First-principles data

* K2AsS3 in C2/m: an optimally tuned hybrid (PBE-based) tuned share of exact exchange at short range 33.4 %, spread of the Wannier function that it's tuned on 3.06 Å²
* MgZn₃Te₄ in #121: an optimally tuned hybrid (PBE-based) tuned share of exact exchange at short range 36.1 %, spread of the Wannier function that it's tuned on 3.32 Å²
* Cu₂CdSiSeS₃ in #8: an optimally tuned hybrid (PBE-based) tuned share of exact exchange at short range 27.0 %, spread of the Wannier function that it's tuned on 0.72 Å²
* calcite lutetium borate in #167: an optimally tuned hybrid (PBE-based) tuned share of exact exchange at short range 33.7 %, spread of the Wannier function that it's tuned on 0.93 Å²
* Ga4TeSe3 in P63mc: an optimally tuned hybrid (PBE-based) tuned share of exact exchange at short range 33.7 %, spread of the Wannier function that it's tuned on 3.50 Å²
* Mg₂Sn₂AsP₃ in #5: an optimally tuned hybrid (PBE-based) tuned share of exact exchange at short range 23.5 %, spread of the Wannier function that it's tuned on 2.91 Å²
* yavapaiite-type BaTi(PO₄)₂: an optimally tuned hybrid (PBE-based) tuned share of exact exchange at short range 34.6 %, spread of the Wannier function that it's tuned on 1.11 Å²
* Ca₅Ga₂As₆ in #55: an optimally tuned hybrid (PBE-based) tuned share of exact exchange at short range 29.2 %, spread of the Wannier function that it's tuned on 3.82 Å²
* AgC₃N₄H₂ in #33: an optimally tuned hybrid (PBE-based) tuned share of exact exchange at short range 33.0 %, spread of the Wannier function that it's tuned on 1.43 Å²
* ScSbS₃ in #11: an optimally tuned hybrid (PBE-based) tuned share of exact exchange at short range 26.8 %, spread of the Wannier function that it's tuned on 2.15 Å²
* CaFe2O4-type strontium indate: an optimally tuned hybrid (PBE-based) tuned share of exact exchange at short range 23.6 %, spread of the Wannier function that it's tuned on 1.24 Å²
* zincblende aluminum antimonide: an optimally tuned hybrid (PBE-based) tuned share of exact exchange at short range 26.8 %, spread of the Wannier function that it's tuned on 3.85 Å²